DFT-r2SCAN predicts that AsBO3Sr3 (P6_3/mmc, no. 194) has a r2SCAN-calculated gap in the absence of spin-orbit effects of 2.48 eV. r2SCAN+rVV10 gives Ag2CaCl6Sr (R3, no. 146) an electron effective mass mn* (density of states) of 0.43 m0, a NC (300 K) of 7e+18 per cm³, an energy of the next conduction band above the lowest one of 2.19 eV, a valence-band hole effective mass of 1.7 m0, a density of states effective mass of holes of 8.5 m0 and an effective density of states for holes at room temperature of 6.2e+20 per cm³. DFT-r2SCAN predicts that IrMgNiTi (F-43m, no. 216) has a site-resolved magnetic moment (Ti) of 0.04 Bohr magnetons, a site-resolved magnetic moment (Ni) of 0.42 Bohr magnetons and a site-resolved magnetic moment (Ir) of 0.10 Bohr magnetons. DFT-r2SCAN predicts that Ag3V4O12 (P1) has a bulk-to-shear modulus ratio of 3.08, a speed of longitudinal sound waves of 4.55 km s⁻¹, a transverse elastic wave velocity vt of 2.16 km s⁻¹, a Debye-averaged speed of sound of 2.43 km s⁻¹, a TD of 310 K and a κL,min of 0.90 W/(m K). DFT-r2SCAN gives C3KN5O4 (P2_1/c, no. 14) a second-order elastic constant C11 of 42.3 GPa, a second-order elastic constant C12 of 14.6 GPa, a second-order elastic constant C13 of 13.7 GPa, a second-order elastic constant C22 of 15.5 GPa, a second-order elastic constant C23 of 7.7 GPa and a second-order elastic constant C33 of 15.1 GPa. DFT-r2SCAN predicts that NaGeTeO5 (C2/c) has an average QTAIM atomic volume of Na of 8.8 Å³, an average QTAIM atomic volume of Ge of 8.1 Å³, an average QTAIM atomic volume of Te of 10.8 Å³ and an average QTAIM atomic volume of O of 15.5 Å³. DFT-r2SCAN gives Ti7Cr6 (C2/m) an average Bader charge of Ti of 0.75 e and an average Bader charge of Cr of -0.88 e. DFT-r2SCAN predicts that Yb(CO3)(OH) (P2_12_12_1, no. 19) has a theoretical Eg^dir of 0.91 eV and a theoretical SOC-corrected band gap of 0.72 eV.